Computed values

Calculations on the Σ65 (810)[001] symmetric tilt grain boundary in fcc Cu with r2SCAN (remark: a lower structure may exist; may depend on the cell's size) yield a radius of the largest interstitial hole, to the nearest nucleus of 2.05 Å.